Task: estimate the HISS result for an N dangling bond (backed by two Si and one Ga) with O in place of the N near the interface of Si3N4 on the polar faces of GaN (1.3 Å into the amorphous Si3N4 from interface 1, the Ga face, (0001), of GaN against Si3N4) (remark: one site in one model; not checked against measurements).
Answer: ΔE_pass vs. O₂ and N₂ molecules, Fermi level at the GaN midgap (exothermic < 0) -3.55 eV